Simulation summary

Se3SnTe2Y6 (C2/m) | r2SCAN+rVV10 | elastic constant (C11) 123 GPa | elastic constant (C12) 37.2 GPa | elastic constant (C13) 55.7 GPa | elastic constant (C22) 123 GPa | elastic constant (C23) 55.7 GPa | elastic constant (C33) 112 GPa
AsMnPd6 (P4/mmm) | r2SCAN meta-GGA | elastic constant (C11) 199 GPa | elastic constant (C12) 156 GPa | elastic constant (C13) 148 GPa | elastic constant (C33) 202 GPa | elastic constant (C44) 62.9 GPa | elastic constant (C66) 69.0 GPa
HgCd2Te3 (Cc) | r2SCAN+rVV10 | elastic constant (C46) -5.6 GPa
Al2Au4Sr3 (C2/m) | r2SCAN meta-GGA | elastic constant (C46) -6.2 GPa
C9H12O5 (P-1) | r2SCAN+rVV10 | elastic constant (C11) 28.9 GPa | elastic constant (C12) 12.4 GPa | elastic constant (C13) 7.8 GPa | elastic constant (C22) 32.2 GPa | elastic constant (C23) 6.3 GPa | elastic constant (C33) 23.3 GPa
MgZn3Ga2 (Immm) | r2SCAN meta-GGA | elastic constant (C11) 120 GPa | elastic constant (C12) 63.4 GPa | elastic constant (C13) 27.6 GPa | elastic constant (C22) 98.7 GPa | elastic constant (C23) 37.6 GPa | elastic constant (C33) 152 GPa
C13H23N3O3 (P1) | r2SCAN+rVV10 | elastic constant (C24) 1.0 GPa | elastic constant (C25) -0.5 GPa | elastic constant (C26) -0.5 GPa | elastic constant (C34) -0.4 GPa | elastic constant (C35) 1.1 GPa | elastic constant (C36) -0.5 GPa
GaNZr2 (R3m) | r2SCAN meta-GGA | elastic constant (C11) 284 GPa | elastic constant (C12) 80.0 GPa | elastic constant (C13) 94.3 GPa | elastic constant (C33) 264 GPa | elastic constant (C44) 97.8 GPa | elastic constant (C14) -6.6 GPa
AgGe2Sr2 (C2/m) | r2SCAN meta-GGA | elastic constant (C44) 35.7 GPa | elastic constant (C55) 28.6 GPa | elastic constant (C66) 29.4 GPa | elastic constant (C15) -11.9 GPa | elastic constant (C25) -1.3 GPa | elastic constant (C35) -12.2 GPa
B2CoFe (P21/m) | r2SCAN meta-GGA | elastic constant (C44) 191 GPa | elastic constant (C55) 150 GPa | elastic constant (C66) 204 GPa | elastic constant (C15) 12.9 GPa | elastic constant (C25) 5.2 GPa | elastic constant (C35) -1.7 GPa
AsCaCo2Ge (I4mm) | r2SCAN meta-GGA | elastic constant (C11) 192 GPa | elastic constant (C12) 34.0 GPa | elastic constant (C13) 58.9 GPa | elastic constant (C33) 136 GPa | elastic constant (C44) 65.0 GPa | elastic constant (C66) 64.7 GPa
ScPt2Ga (Cmcm) | r2SCAN meta-GGA | elastic constant (C44) 51.6 GPa | elastic constant (C55) 53.6 GPa | elastic constant (C66) 79.1 GPa
CHfRu3 (Pm-3m) | r2SCAN meta-GGA | elastic constant (C11) 560 GPa | elastic constant (C12) 147 GPa | elastic constant (C44) 157 GPa
SrAgF4 (C2/m) | r2SCAN meta-GGA | elastic constant (C11) 81.2 GPa | elastic constant (C12) 29.9 GPa | elastic constant (C13) 40.5 GPa | elastic constant (C22) 84.5 GPa | elastic constant (C23) 34.0 GPa | elastic constant (C33) 101 GPa
CaCu3O6Sr2 (P4/mmm) | r2SCAN meta-GGA | elastic constant (C11) 222 GPa | elastic constant (C12) 75.9 GPa | elastic constant (C13) 45.1 GPa | elastic constant (C33) 154 GPa | elastic constant (C44) 23.9 GPa | elastic constant (C66) 77.0 GPa
Br3PSr3 (I4132) | r2SCAN+rVV10 | elastic constant (C11) 57.2 GPa | elastic constant (C12) 5.9 GPa | elastic constant (C44) 9.9 GPa
AgIn2Na3 (Fd-3m) | r2SCAN meta-GGA | elastic constant (C11) 41.4 GPa | elastic constant (C12) 16.2 GPa | elastic constant (C44) 13.4 GPa
C4H9Br2NO2Pb2 (P-1) | r2SCAN+rVV10 | elastic constant (C11) 25.5 GPa | elastic constant (C12) 11.8 GPa | elastic constant (C13) 12.3 GPa | elastic constant (C22) 28.1 GPa | elastic constant (C23) 14.0 GPa | elastic constant (C33) 28.4 GPa
HoMo6Se8 (R-3) | r2SCAN meta-GGA | elastic constant (C11) 111 GPa | elastic constant (C12) 48.9 GPa | elastic constant (C13) 58.5 GPa | elastic constant (C33) 212 GPa | elastic constant (C44) 47.2 GPa | elastic constant (C14) 13.3 GPa
CuAl2Se3S (P1) | r2SCAN meta-GGA | elastic constant (C45) -1.1 GPa | elastic constant (C46) -0.9 GPa | elastic constant (C56) -1.0 GPa
NiPt5Se12 (C2/m) | r2SCAN+rVV10 | elastic constant (C11) 157 GPa | elastic constant (C12) 55.2 GPa | elastic constant (C13) 22.6 GPa | elastic constant (C22) 158 GPa | elastic constant (C23) 23.6 GPa | elastic constant (C33) 29.8 GPa
trigonal K1.5Na0.5SeO4 | r2SCAN meta-GGA | elastic constant (C11) 63.6 GPa | elastic constant (C12) 22.5 GPa | elastic constant (C13) 13.3 GPa | elastic constant (C33) 82.7 GPa | elastic constant (C44) 16.8 GPa | elastic constant (C14) -2.0 GPa
AsO2Rb (Pbcm) | r2SCAN meta-GGA | elastic constant (C44) 26.6 GPa | elastic constant (C55) 4.7 GPa | elastic constant (C66) 3.7 GPa
AuIr2Ti2 (P4/mbm) | r2SCAN meta-GGA | elastic constant (C11) 283 GPa | elastic constant (C12) 211 GPa | elastic constant (C13) 130 GPa | elastic constant (C33) 372 GPa | elastic constant (C44) 67.0 GPa | elastic constant (C66) 84.6 GPa
RhSc4Zr (C2/m) | r2SCAN meta-GGA | elastic constant (C44) 45.4 GPa | elastic constant (C55) 38.6 GPa | elastic constant (C66) 41.4 GPa | elastic constant (C15) -2.9 GPa | elastic constant (C25) -10.1 GPa | elastic constant (C35) 7.4 GPa
Nb3Sb2S6 (P63/mcm) | r2SCAN meta-GGA | elastic constant (C11) 149 GPa | elastic constant (C12) 47.5 GPa | elastic constant (C13) 25.0 GPa | elastic constant (C33) 158 GPa | elastic constant (C44) 9.9 GPa
AgPd6Ta (P4/mmm) | r2SCAN meta-GGA | elastic constant (C11) 231 GPa | elastic constant (C12) 170 GPa | elastic constant (C13) 151 GPa | elastic constant (C33) 231 GPa | elastic constant (C44) 89.8 GPa | elastic constant (C66) 103 GPa
CuO24P6Sb3 (R3) | r2SCAN meta-GGA | elastic constant (C11) 139 GPa | elastic constant (C12) 23.8 GPa | elastic constant (C13) 54.3 GPa | elastic constant (C33) 121 GPa | elastic constant (C44) 57.8 GPa | elastic constant (C14) -8.2 GPa
Ti3PdZn2 (Pmmm) | r2SCAN meta-GGA | elastic constant (C11) 215 GPa | elastic constant (C12) 111 GPa | elastic constant (C13) 52.7 GPa | elastic constant (C22) 173 GPa | elastic constant (C23) 119 GPa | elastic constant (C33) 208 GPa
Hg2PCl2 (C2/m) | r2SCAN+rVV10 | elastic constant (C44) 8.1 GPa | elastic constant (C55) 19.9 GPa | elastic constant (C66) 29.3 GPa | elastic constant (C15) -7.2 GPa | elastic constant (C25) -10.1 GPa | elastic constant (C35) 0.3 GPa
C7H7MgNO6 (C2/c) | r2SCAN+rVV10 | elastic constant (C46) -0.3 GPa
SbSe3Si (R-3) | r2SCAN+rVV10 | elastic constant (C15) 5.2 GPa